| Compound | System | Functional | Remark | Φ [eV] | Work function change relative to the unmodified surface [eV] |
|---|---|---|---|---|---|
| initially bare ZrN(100), after replacing 2.4 N per nm² by 3 F each | surface unit cell of 0.84 nm² | r2SCAN+rVV10 | - | 4.83 | 2.54 |
| initially bare Ir(111), after adsorbing 3.9 O per nm² | 0.76 nm² cell | r2SCAN+rVV10 | this method missed its lab check on level shifts | 5.98 | 0.33 |